Simulation summary

Within ωB97M-V/SMD//B3LYP-D4 with no outer waters, the [Mn(C₂H₇NO)(H₂O)₄]²⁺ complex in water (octahedral, sextet, ligand bound by 1 alcohol OH and 1 amine N, protonated at coordinated alcohol O; ligand, in any protonation state: ethanolamine) is found to have a Wiberg bond index between Mn and the amine N of the ligand of 0.20, a Wiberg bond order from Mn to the ligand's alcohol OH of 0.14, a lowest Wiberg index between manganese and an aqua ligand of 0.14 and a highest Wiberg bond index (WBI) between Mn and a coordinated water molecule of 0.15.